Within r²SCAN+rVV10, nickel oxide hydroxide (NiO(OH)) (Pmn21, No. 31) is found to have a largest atomic moment of 0.95 μB, a magnetisation of 0.41 T, a size of the spin polarisation at Fermi level of 100 % and a lead of parallel spins over the best other order of 46 meV per magnetic atom. Within DFT-r2SCAN, HoLuS3 (R3, No. 146) is found to have a density of 5.72 g/cm³ and an energy above competing phases of 20 meV/atom. Mn3FeP4 (R3, No. 146) was studied in DFT-PBE, where its volume equals 11 Å³ per atom. Li2Pd2Sn (R3m, No. 160) was studied in DFT-r2SCAN, where its volume equals 15 Å³ per atom. Rb2LiLaBi2 (P-4m2, No. 115) was studied in DFT-HSE06, where its computed least direct gap equals 1.43 eV. Within DFT-r2SCAN, LaRu2Ge2 (I4/mmm, No. 139) is found to have a magnetic moment of 0.0 μB per atom. LaMn2Ni3 (Pmma, No. 51) was studied in DFT-r2SCAN, where its volume equals 16 Å³ per atom. ScHS2 (Cmc21) was studied in G0W0@r²SCAN, where its computed excess of the least direct gap over the band gap by G0W0, before the exciton equals 0.56 eV. YIr3Si2 (Imma, No. 74) was studied in DFT-r2SCAN, where its volume equals 16 Å³ per atom. cobalt iodide (CoI2) (P42/nmc, No. 137) was studied in r²SCAN+rVV10, where its magnetic moment equals 0.0 μB per atom. SmBi3O4Cl4 (Pmm2, No. 25) was studied in vdW-DF3-opt2, where its volume equals 18 Å³ per atom. Within r²SCAN+U, RbCoO2 (P41212, No. 92) is found to have a density of 4.42 g/cm³ and an energy above competing phases of 7 meV/atom. When RbCoO2 (orthorhombic, Pbca) is measured, the density is 4.46 g/cm³ (powder, directly measured, not X-ray density). Ti3O2 (Cmmm, No. 65) was studied in DFT-PBE, where its volume equals 12 Å³ per atom. Within r²SCAN+U, SrCr2O4 (P21/m) is found to have a formation energy of -2.7 eV per atom. KNaAl2S4 (P21) was studied in r²SCAN+rVV10, where its formation energy equals -1.4 eV per atom. Within r²SCAN+rVV10, Cs2AgAu (Fm-3m) is found to have a density of 6.14 g/cm³, an energy above competing phases of 85 meV/atom and a cohesive energy of 2.22 eV/atom. Within r²SCAN+U, CrTi2O5 (P-1) is found to have a density of 4.48 g/cm³ and an energy above competing phases of -2 meV/atom. rocksalt silver(I) chloride was studied in DFT-r2SCAN, where its magnetic moment equals 0.0 μB per atom. Within r²SCAN+rVV10, RbCu2F6 (I41/amd, No. 141) is found to have a largest atomic moment of 0.98 μB, a magnetisation of 0.00 T, a size of the spin polarisation at Fermi level of 0.0 % and a lead of parallel spins over the best other order of -40 meV per magnetic atom. Lu4Y2Os9Al3 (R-3m) was studied in DFT-r2SCAN, where its largest atomic moment equals 0.50 μB, its magnetisation equals 0.14 T, its size of the spin polarisation at Fermi level equals 38 % and its lead of parallel spins over the best other order equals 3 meV per magnetic atom. Within r²SCAN+rVV10, EuICl (P4/nmm, No. 129) is found to have a computed band gap of 1.1 eV. Within derived from G0W0@HSE06, Rb2Cd2O3 (P21/c) (start: HSE06) is found to have a widening of HSE06's gap by G0W0 of 0.74 eV. Within r²SCAN+rVV10, Ir2S2BrCl (Pmm2, No. 25) is found to have a magnetic moment of 0.0 μB per atom. SrEuZr2O6 (Cmmm, No. 65) was studied in DFT-r2SCAN (remark: the crystal is unstable), where its energy to give off O2 equals 11.36 eV per molecule. Within DFT-HSE06, palladium trichloride (PdCl3) (R-3c, No. 167) is found to have a computed band gap of 0.6 eV. Within DFT-r2SCAN, niobium monocarbide (NbC) (P-6m2, No. 187) is found to have a magnetic moment of 0.3 μB per atom. Y2Cr2O7 pyrochlore was studied in DFT-r2SCAN, where its largest atomic moment equals 1.78 μB and its magnetisation equals 0.38 T. Within rev-vdW-DF2, Ca2TeI2 (R-3m, No. 166) is found to have a magnetic moment of 0.0 μB per atom. Within DFT-PBE, titanium(III) chloride (TiCl3) (P63/m, No. 176) is found to have a largest atomic moment of 0.54 μB, a magnetisation of 0.00 T and a lead of parallel spins over the best other order of -7 meV per magnetic atom. Within PBEsol against the same mixture, Ta3C2N (P63/mmc) (compare: mixture) is found to have an energy in PBEsol above the mixture of its competing phases of 10 meV per atom. Within DFT-r2SCAN, Ti8W3Rh5 (Pm-3m) is found to have a density of 10.03 g/cm³, an energy above competing phases of 8 meV/atom and a states at Fermi level of 0.295 per eV per atom. Ti2VO6 (I41/amd, No. 141) was studied in r²SCAN+U (remark: the magnetic order is undecided), where its magnetic moment equals 0.1 μB per atom.